Simulation summary

We ran r²SCAN on Zr2Cu3 (space group P4/nmm, tetragonal) and found that its unscreened Drude ħω_p is 3.32 eV, its minimum unscreened plasma energy over polarizations is 2.15 eV, its lowest-energy plasmon is 14.21 eV, its solar absorptance αs (opaque) is 44 %, its light transmittance τv of a 10 nm layer is 19 % and its spectral width of the hyperbolic regime is 0.00 eV.
We ran r²SCAN on V3Fe4Al (space group Pmmm) and found that its absorptive part ε2 of the interband dielectric function averaged from 800 to 2500 nm is 41.
When ErMn6Sn6 (space group P6/mmm) is calculated with r²SCAN, the net non-4f magnetic moment is 0.00 μB per formula unit.
When ordered Cs0.25Li0.75Cl (space group Cmcm, orthorhombic) is calculated with HSE06, the calculated min. direct gap is 6.77 eV and the calculated band gap including spin-orbit coupling is 6.76 eV.
We ran r²SCAN+rVV10 on BOS (space group P1, triclinic) and found that its Pugh's ratio B/G is 1.96, its longitudinal acoustic velocity is 5.20 km/s, its speed of sound (transverse waves) is 2.87 km/s, its average speed of sound is 3.20 km/s, its θ_Debye is 389 K and its minimum lattice thermal conductivity is 1.0 W/m-K.
We ran r²SCAN+U+rVV10 on Na6CoBr8 (space group R-3m, rhombohedral) and found that its molecular-field ordering temperature is 1.6 K, its Curie–Weiss θ is -4.9 K and its bandwidth of spin-wave excitations is 0.56 meV.
When Np2H2Br3Cl (space group P3m1, trigonal) is calculated with r²SCAN+rVV10 shifted to the HSE06 gap, the n⊥c (λ = 589 nm) is 2.19 and the refractive index for 589 nm light polarised parallel to the c-axis is 2.06.
We ran r²SCAN on Ba2ZnGe (space group P21/m, monoclinic) and found that its absorption cross section per unit volume of a small sphere in water from 400 to 700 nm is 19 μm²/μm³ and its absorption cross section per unit volume of a small sphere in water from 700 to 1350 nm is 5.6 μm²/μm³.
When Sc2RhPt (space group P4/mmm, tetragonal) is calculated with r²SCAN, the mean atomic volume is 17.1 A^3/atom.
We ran r²SCAN on CuAgIn2 (space group Imm2, orthorhombic) and found that its copper electric field gradient (Vzz) is 0.38 ×10²¹ V/m², its ηQ(Cu) is 0.54, its size of the Cu NMR quadrupolar coupling CQ is 2.00 MHz, its highest-frequency Cu NQR line is 1.05 MHz, its silver electric field gradient (Vzz) is -5.01 ×10²¹ V/m² and its ηQ(Ag) is 0.62.
When CoIr2Te6 (space group C2/m, monoclinic) is calculated with HSE06, the calculated energy band gap is 0.00 eV.
When K2CuP3S9 (space group P21/c, monoclinic) is calculated with r²SCAN+rVV10 shifted to the HSE06 gap, the lowest photon energy with direct absorption coefficient α_dir ≥ 1 μm⁻¹ is 3.24 eV, the calculated absorption onset relative to the band gap is 0.28 eV, the lowest photon energy with direct absorption coefficient α_dir ≥ 10 μm⁻¹ is 4.02 eV, the direct absorption coefficient at 589 nm is 0.00 per μm and the η_max of an ideal 0.5 μm thick solar cell (direct transitions only) is 2.6 %.